monoclinic hafnium titanium zirconium oxide HfTiZr2O2 (Cm, No. 8) by hybrid DFT (HSE06) => N(E) within ~0.4 eV of EF 0.255 states/eV per atom
orthorhombic tungsten platinum germanide WPtGe (Pnma, No. 62) by OFR2 => N(E) within ~0.4 eV of EF 0.619 states/eV per atom
monoclinic Co-Sn compound Co2Sn3 (C2/m, No. 12) by DFT (LDA) => N(E) within ~0.4 eV of EF 0.701 states/eV per atom
tetragonal Fe-Co-Al compound FeCo2Al3 (P4/mmm, No. 123) by DFT (PBEsol) => N(E) within ~0.4 eV of EF 0.662 states/eV per atom, spin polarization ratio near the Fermi energy -22.07 %, maximum local spin moment 0.384 Bohr magnetons
trigonal Ti4S2Se5Te (P3m1, No. 156), cell parameters taken from Hf4S2Se5Te by DFT (LDA) (remark: doubtful: the average over energy may be far from the value at the Fermi level itself, and can even change the other way) => N(E) within ~0.4 eV of EF 0.576 states/eV per atom
tetragonal yttrium nickel silicide YNi4Si6 (I-42m, No. 121), cell parameters taken from YRu4Si6 by DFT (r2SCAN) => N(E) within ~0.4 eV of EF 0.437 states/eV per atom
TaPt3Se8 (C2/m), -1.6% uniaxial strain along [001] by r2SCAN+D3(BJ) => N(E) within ~0.4 eV of EF 0.255 states/eV per atom, strain-induced change in total energy 1.807 meV atom⁻¹, σ_uniaxial (tensile > 0) -1.656 GPa
orthorhombic titanium germanide TiGe2 (Pnma, No. 62) by DFT (PBEsol) (remark: doubtful: the cells may differ in a second way, such as a distortion that only some of them made, so their differences needn't come from the stated change) => N(E) within ~0.4 eV of EF 0.355 states/eV per atom